{"compound": "orthorhombic lutetium tungsten oxide Lu₂WO₆", "space_group": "P2₁2₁2₁, No. 19", "system": "nitrogen incorporated on the oxygen sublattice, position 4a, x/a = 0.18, y/b = 0.64, z/c = 0.82", "method": "DFT-HSE06", "remark": "further charges may be stable", "charge-state transition level (+3/+2) referenced to the VBM [eV]": 1.10, "charge-state transition level (+3/+2) under the CBM [eV]": 3.87, "charge-state transition level (+2/+1) referenced to the VBM [eV]": 1.79, "charge-state transition level (+2/+1) under the CBM [eV]": 3.17, "charge-state transition level (+1/0) referenced to the VBM [eV]": 2.04, "charge-state transition level (+1/0) under the CBM [eV]": 2.93}
{"compound": "orthorhombic Mg₂AsN₃", "space_group": "Cmc2₁, No. 36", "system": "nitrogen interstitial", "method": "DFT-HSE06", "remark": "further charges may be stable", "charge-state transition level (0/-1) referenced to the VBM [eV]": 2.10, "charge-state transition level (0/-1) under the CBM [eV]": 2.00}